DFT results

PET-MAD-S 1.6+D3(BJ) (machine-learned potential) run on GeSe2 (space group Fdd2) finished: cell volume per atom = 29 Å^3/atom
PET-OMat-S+D3(BJ) (machine-learned potential) run on Sb2S2BrI (space group Pmn21) finished: G_Hill = 11.57 GPa, VRH-averaged elastic modulus E = 29.55 GPa, Hill-averaged Poisson ratio = 0.277
MACE-MPA-0 (machine-learned potential) run on MoTa2N3 (space group R32) finished: transverse elastic wave velocity in the polycrystal = 3.316 km/s, Debye temperature derived from elastic moduli = 504.0 K
GGA-PBEsol run on rock-salt TiN (space group Fm-3m), S substituting for N, 1 in 16 finished: DOS near E_F (about ±0.4 eV) = 0.404 states/eV per atom
r²SCAN run on gamma-Y2Si2O7 (space group P21/c), (010) surface, 10.8 Å film finished: ⟨d_NN⟩ = 1.731 Å, film thickness (nucleus to nucleus) = 9.816 Å, minimum nearest-neighbour distance = 1.611 Å
PBE0@PBE run on GeSb2Se4, neutral Se vacancy (site 2 of 4) in a sheet, 28-atom cell finished: calculated largest E_g near the Fermi energy = 1.014 eV, calculated E_gap (HOMO-LUMO) = 1.014 eV
GGA-PBEsol run on ordered TiGa0.25Al0.75 (space group Cmmm), neutral aluminum vacancy defect (next to 2 Al, 2 Ga and 8 Ti), 32-site supercell finished: mean outward NN displacement Δr around the defect = -0.016 Å, maximum atomic displacement in the host lattice = 0.031 Å
r²SCAN run on Pb2Pd (space group I4/mcm), gold-for-palladium substitution, site fraction 1/8 finished: DOS near E_F (about ±0.4 eV) = 0.451 states/eV per atom